DFT results

When Hf1 Nb8 Ti1 [#65] is calculated with GGA-PBEsol, the distance from Nb to its farthest first-shell neighbor is 3.353 angstrom.

We ran HSE12s on Ag1 Pd4 Pt4 [#139] and found that its volume is 15.2 Å^3/atom.

We ran HSE06 hybrid DFT on Fe1 Mn2 Zn1 [#123] (remark: doubtful: it relaxed to a cell whose proportions differ from the given one's by over 8%) and found that its v_t (polycrystal) is 2.919 km s⁻¹ and its θ_D^el is 391.6 K.

We ran HSE06 hybrid DFT on InGaAl2Sb2As2 [Cm] (+2.4% uniaxial strain along [010]) and found that its calculated energy gap is 0.95 eV.